Calculated properties

| Formula | Space group | System | Theory | Remark | Result |
|---|---|---|---|---|---|
| ZnSiPAs | No. 160 | - | GGA-PBEsol | - | N(E) within ~0.2 eV of E_F 0.281 states/eV per atom; mean magnitude of the group velocity on the Fermi surface 4.434 10⁵ m/s |
| NbTiO4 | No. 119 | (100)-oriented surface, 5.9 Å thick layer | DFT-LDA | - | N(E) within ~0.2 eV of E_F 0.358 states/eV per atom; maximum site-projected spin moment 0.000 Bohr magnetons |
| PdS2 | Pbca | (100) surface, 8.3 Å film | WC | - | N(E) within ~0.2 eV of E_F 0.330 states/eV per atom |
| CuSnO2 | No. 99 | sheet, thickness 1 layer | optB86b-vdW+U | doubtful | N(E) within ~0.2 eV of E_F 0.320 states/eV per atom |
| Ta3CN2 | Amm2 | (010) surface, 4.6 Å film | GGA-PBE | - | N(E) within ~0.2 eV of E_F 1.059 states/eV per atom |
| Cu2Co | No. 139 | (100)-oriented surface, 6.1 Å thick layer | WC | - | N(E) within ~0.2 eV of E_F 0.860 states/eV per atom; degree of spin polarisation around E_F -60.32 %; maximum site-projected spin moment 1.723 Bohr magnetons |
| B1 zirconium mononitride | - | (001)-oriented surface, 6.8 Å thick layer | r2SCAN+rVV10 | - | N(E) within ~0.2 eV of E_F 0.329 states/eV per atom |
| hexagonal close-packed aluminum | - | (0001)-oriented surface, 7.0 Å thick layer | GGA-PBEsol | doubtful | N(E) within ~0.2 eV of E_F 0.304 states/eV per atom |